Simulation summary

Calculations on an isolated sheet of ordered In$_{0.5}$Ga$_{0.5}$S (double layer, interlayer rotation 180°, S at the Ga top site) with DFT (LDA) (remark: doubtful) yield an electron affinity of 4.56 eV.
With rSCAN, we obtain for an isolated sheet of Bi$_{2}$Te$_{2}$Se (parallel bilayer, Te-on-Se stacking) an electron affinity of 4.57 eV.
Calculations on an isolated sheet of ordered In$_{0.5}$Ga$_{0.5}$Se (2L, θ = 180°, Se atop Se) with PBE+D3(BJ) (remark: doubtful) yield an electron affinity of 4.64 eV.
Calculations on a sheet of Ga2SeS (two layers, parallel, S over Se) with PBE+D3(BJ) (remark: doubtful) yield an electron affinity of 3.70 eV.
Calculations on a sheet of CdBr2 with DFT-HSE06 yield an electron affinity of 3.55 eV.
With PBE+D3(BJ), we obtain for an isolated sheet of InTe (double layer, interlayer rotation 180°, Te at the In top site) an electron affinity of 4.06 eV.
With r²SCAN+D3(BJ), we obtain for a sheet of BiSbSe3 (remark: doubtful) an electron affinity of 4.86 eV.
Calculations on a sheet of Ga2TeSe (two layers, parallel, Te over Se) with DFT (LDA) (remark: doubtful) yield an electron affinity of 4.64 eV.
Calculations on an isolated sheet of WS$_{2}$ (bilayer, 0° twist, S atop S) with rev-vdW-DF2 yield an electron affinity of 4.08 eV.
Calculations on an isolated sheet of HfSSe (bilayer, 0° twist, S atop S) with DFT-PBEsol yield an electron affinity of 5.22 eV.
Calculations on an isolated sheet of WSe$_{2}$ (double layer, 180° relative rotation, Se facing a hollow of the other layer) with HSE06@PBE (remark: doubtful: the step to a band edge, which was taken from another method's bands, may not hold here) yield an electron affinity of 3.30 eV.
With r²SCAN+D4, we obtain for an isolated sheet of AlInO$_{3}$ (remark: doubtful) an electron affinity of 7.35 eV.
With DFT-r2SCAN, we obtain for an isolated sheet of GaTe (2L, θ = 0°, Te-over-hollow registry) (remark: doubtful) an electron affinity of 3.89 eV.
With PBEsol+D3(BJ), we obtain for an isolated sheet of BeSiCS (double layer, interlayer rotation 180°, S at the C top site) (remark: doubtful: the smearing may have much effect on the result) an electron affinity of 4.55 eV.
With DFT (LDA), we obtain for a sheet of MoSe2 (two layers, turned 180°, Se over a hollow) an electron affinity of 4.15 eV.
Calculations on an isolated sheet of GeSe (bilayer, 0° twist, Ge atop Ge) with PBE+SOC (remark: doubtful) yield an electron affinity of 4.27 eV.